DD-PBE0 on HSE06 geometries run on α-aluminum(III) oxide in No. 167, C–Ca defect pair (C(Al)–Ca(Al)), charge +1, spin 1/2, about C1 symmetry, nucleus: O with 4 Al at 1.87 to 2.04 Å, 2.74 Å from the atom with the most spin (remark: a lower, rearranged state exists) finished: ¹⁷O hyperfine coupling (A_xx + A_yy + A_zz)/3 = -6.26 MHz, A_dip(¹⁷O) (A∥ = A_iso + 2A_dip) = -5.01 MHz, electric quadrupole interaction constant eQV_zz/h of O-17 = 1.66 MHz, Voronoi atomic spin population ρ = 0.026 electrons
PBEsol on HSE06 geometries run on monoclinic HfO2 in P21/c, Ba on Hf's site next to a vacancy of O, charge -3, spin 1/2, on the O site with 3 Hf at a mean 2.08 Å, about C1 symmetry, nucleus: O with 3 Hf at 2.06 to 2.11 Å, 3.69 Å from the atom with the most spin finished: ¹⁷O hyperfine coupling (A_xx + A_yy + A_zz)/3 = -21.5 MHz, A_dip(¹⁷O) (A∥ = A_iso + 2A_dip) = -4.05 MHz, electric quadrupole interaction constant eQV_zz/h of O-17 = 1.05 MHz, Voronoi atomic spin population ρ = 0.067 electrons
r²SCAN on HSE06 geometries run on m-zirconium(IV) oxide, Cl–Hf defect pair (Cl(O)–Hf(Zr)), charge 0, spin 1/2, on the O site with 3 Zr at a mean 2.09 Å, about C1 symmetry, nucleus: O with 4 Zr at 2.10 to 2.30 Å, 2.1 Å from the atom with the most spin (remark: in a test radical the isotropic part was over 25% off the all-electron value) finished: ¹⁷O hyperfine coupling (A_xx + A_yy + A_zz)/3 = -2.75 MHz, A_dip(¹⁷O) (A∥ = A_iso + 2A_dip) = -6.22 MHz